Computed values

Ir8Rh, (100) film, about 8 Å thick ({110} on the underlying cubic axes), with Au for the outermost Ir; vdW-DF-cx; WF 5.4 eV